DFT results

| compound | space group | system | method | result |
|---|---|---|---|---|
| W2As3 | C2/m | (As_W + W_As) defect complex, charge: 0 | DFT (r2SCAN) | antisite pair formation energy (nearby sites) 4.30 eV |
| K2LiAlH6 | R-3m | H vacancy defect, site multiplicity 18, Wyckoff letter h, frac. coords 0.14 0.86 0.46 | DD-RSH-CAM | (+/0) level relative to the valence band maximum 3.44 eV; (+/0) level's depth below the conduction band minimum 1.72 eV; (0/-) level relative to the valence band maximum 4.52 eV; (0/-) level's depth below the conduction band minimum 0.64 eV |